DFT results

We ran r²SCAN on C trapped at a vacancy of N in V2N (P-31m) (the lowest of the inequivalent N sites) (remark: not checked against measurements; the lowest interstitial has a host atom off its site, which may take a high barrier to reach; in the undisturbed crystal it would dissolve less, bind to vacancies more strongly and perhaps move faster) and found that its log10 of the vacancies per host atom needed to trap half of the C (100 °C) is -30.3, its log10 of the vacancies per host atom needed to trap half of the C (400 °C) is -16.7 and its log10 of the vacancies per host atom needed to trap half of the C (800 °C) is -10.4.

When carbon trapped by the hafnium vacancy in HfN (Fm-3m, cubic) is calculated with RPBE on rescaled r²SCAN geometries (remark: not checked against measurements), the log10 of the vacancies per host atom needed to trap half of the C (100 °C) is -8.3, the log10 of the vacancies per host atom needed to trap half of the C (400 °C) is -4.4 and the log10 of the vacancies per host atom needed to trap half of the C (800 °C) is -2.6.